* YPd3S4 [Pm-3n], S-site Br (BrS), site fraction 1/16: DFT-r2SCAN density of states within about 0.4 eV of the Fermi level 0.285 states/eV per atom
* Hf2NbSiC4 [Pmc21], neutral Si vacancy (VSi), 32 atoms/cell: SCAN density of states within about 0.4 eV of the Fermi level 0.222 states/eV per atom
* YIr4B4 [P42/n]: DFT-PBEsol density of states within about 0.4 eV of the Fermi level 0.306 states/eV per atom
* η2-AlCu [C2/m], Ge substituting for Cu (site 3 of 3), 1 in 15: r2SCAN+SOC density of states within about 0.4 eV of the Fermi level 0.233 states/eV per atom
* Sc3PdAl3Si2 [P31m], Si-site As (AsSi), site fraction 1/6: r2SCAN-L (remark: doubtful: the average over energy may be far from the value at the Fermi level itself, and can even change the other way) density of states within about 0.4 eV of the Fermi level 0.457 states/eV per atom
* AgZnGa [P3m1], Ga-site Ge (GeGa), site fraction 1/9: DFT-r2SCAN (remark: doubtful) density of states within about 0.4 eV of the Fermi level 0.322 states/eV per atom
* SrAlSi2 [P-3m1], Al-site Sn (SnAl), Sn doping level: 25%: MN15-L density of states within about 0.4 eV of the Fermi level 0.249 states/eV per atom
* Ta2W3Mo2 [C2/m], neutral Mo on the W site (MoW) (8-fold site), 28 atoms/cell: DFT-HSE06 density of states within about 0.4 eV of the Fermi level 0.431 states/eV per atom
* LaAg4Sn [F-43m], Sn-site Pb (PbSn), Pb doping level: 12.5%: DFT-PBEsol density of states within about 0.4 eV of the Fermi level 0.490 states/eV per atom
* Y2RhGa6 [P-3], neutral N interstitial (N_i), 27 atoms/cell: DFT-r2SCAN density of states within about 0.4 eV of the Fermi level 0.392 states/eV per atom
* Co2Pt6Ni [Fmmm], neutral Pt vacancy (VPt) (next to 3 Co, 1 Ni and 8 Pt), 27 atoms/cell: DFT-r2SCAN density of states within about 0.4 eV of the Fermi level 0.801 states/eV per atom, spin polarisation near the Fermi level -43.36 %, net spin moment of the cell 21.64 μB, largest spin moment on one atom 2.347 μB
* L12 VCo3, vanadium-site Ni (Ni_V), site fraction 1/8: DFT-PBEsol density of states within about 0.4 eV of the Fermi level 1.211 states/eV per atom, spin polarisation near the Fermi level -8.73 %, net spin moment of the cell 5.386 μB, largest spin moment on one atom 0.758 μB